Computed values

compound; symmetry; system; method; remark; result
NbNi₂ intermetallic; Fd3̄m; -; LDA+SOC; -; DOS within ~0.2 eV of EF 1.694 states/eV per atom
Ti2VPtN; P4/mmm; -1.5% biaxial strain in the (110) plane, other dimensions held; vdW-DF-C09; -; "DOS within ~0.2 eV of EF 0.650 states/eV per atom; strain energy per atom 10.77 meV atom⁻¹; average in-plane normal stress (+ tensile, − compressive) -9.339 GPa"
MnGaAl₂ intermetallic; I4/mmm; -; HSE12s; -; "DOS within ~0.2 eV of EF 0.361 states/eV per atom; spin polarization near EF -15.32 %; maximum spin magnetic moment on a single atom 4.381 μB"
Co7Ir; P4/mmm; -; HSE12; doubtful: the cell isn't fully relaxed; "DOS within ~0.2 eV of EF 0.240 states/eV per atom; spin polarization near EF -18.49 %; maximum spin magnetic moment on a single atom 2.360 μB"
RuIrCu2Al2; Fmm2; -; r²SCAN+SOC; -; DOS within ~0.2 eV of EF 0.489 states/eV per atom
niobium (Nb); Im3̄m; -; r²SCAN+rVV10; -; "DOS within ~0.2 eV of EF 1.462 states/eV per atom; ⟨vF⟩ 5.833 10⁵ m/s"
Ti4AlPbC2; P-6m2; -; LAK; -; DOS within ~0.2 eV of EF 0.337 states/eV per atom
sodium manganese iodide (Na₂MnI₆); Fm3̄m; -; GGA-PBEsol; -; "DOS within ~0.2 eV of EF 0.307 states/eV per atom; spin polarization near EF 19.22 %; maximum spin magnetic moment on a single atom 3.255 μB"
B2 NiMn; Pm-3m; +2% uniaxial strain along [001]; WC; -; "DOS within ~0.2 eV of EF 0.783 states/eV per atom; ⟨vF⟩ 3.254 10⁵ m/s; spin polarization near EF -61.17 %; maximum spin magnetic moment on a single atom 3.329 μB"
Ti2PtCuAl2; P-6m2; -2.4% uniaxial strain along [1-100]; r²SCAN+SOC; -; "DOS within ~0.2 eV of EF 0.858 states/eV per atom; strain energy per atom 5.645 meV atom⁻¹; applied uniaxial stress (σ > 0 for tension) -5.052 GPa"
FeCu₂Ga₃ intermetallic; P4/mmm; -; WC; -; DOS within ~0.2 eV of EF 0.259 states/eV per atom
CaYPt2Ga; Imm2; -; HSE; -; "DOS within ~0.2 eV of EF 0.526 states/eV per atom; VRH shear modulus G 36.87 GPa; VRH-averaged elastic modulus E 98.30 GPa; Hill-averaged Poisson ratio 0.333; polycrystalline longitudinal elastic wave velocity vl 3.972 km/s; transverse sound velocity vt of the polycrystalline aggregate 1.988 km/s"
Zn₂GaSn intermetallic; Pmma; -; HSE; doubtful; DOS within ~0.2 eV of EF 0.278 states/eV per atom
Hf3Mo2C2N3; R3m; at 5 GPa; HSE; -; DOS within ~0.2 eV of EF 0.304 states/eV per atom
strontium calcium nitride (SrCaN₄); C2; -; GGA-PBEsol; -; "DOS within ~0.2 eV of EF 0.427 states/eV per atom; VRH shear modulus G 34.32 GPa; VRH-averaged elastic modulus E 88.50 GPa; Hill-averaged Poisson ratio 0.289; polycrystalline longitudinal elastic wave velocity vl 5.576 km/s; transverse sound velocity vt of the polycrystalline aggregate 3.035 km/s"
Ta₂Nb₂SiC₂; R3m; +2.4% biaxial strain in the (0001) plane; vdW-DF3-opt1; -; DOS within ~0.2 eV of EF 0.521 states/eV per atom
zirconium tantalum niobium nitride (Zr₂Ta₃NbN₂); P4mm; -1.6% biaxial strain in the (001) plane; N12; -; DOS within ~0.2 eV of EF 0.651 states/eV per atom
BaPdGa₆ intermetallic; P4/mmm; +2% biaxial strain in the (001) plane; DFT-LDA; -; DOS within ~0.2 eV of EF 0.374 states/eV per atom
potassium tetrafluoroaurate (KAuF₄); P4/mmm; -; HSE03; -; DOS within ~0.2 eV of EF 0.104 states/eV per atom
MnFe₂ intermetallic; Cmcm; -; GGA-PBEsol; -; "DOS within ~0.2 eV of EF 1.177 states/eV per atom; VRH shear modulus G 197.0 GPa; VRH-averaged elastic modulus E 491.1 GPa; Hill-averaged Poisson ratio 0.246; polycrystalline longitudinal elastic wave velocity vl 7.950 km/s; transverse sound velocity vt of the polycrystalline aggregate 4.612 km/s"
Ge₃Sn₂C₃; P6̄m2; -; rev-vdW-DF2; -; DOS within ~0.2 eV of EF 0.390 states/eV per atom
NiAgAl₄ intermetallic; P4/mmm; -; WC; -; DOS within ~0.2 eV of EF 0.356 states/eV per atom
MnNiGa4; P4/mmm; -; r²SCAN; -; "DOS within ~0.2 eV of EF 0.442 states/eV per atom; spin polarization near EF -7.75 %; maximum spin magnetic moment on a single atom 3.425 μB"
In₄SnC₂Se; P6̄m2; -; MN15-L; -; DOS within ~0.2 eV of EF 0.187 states/eV per atom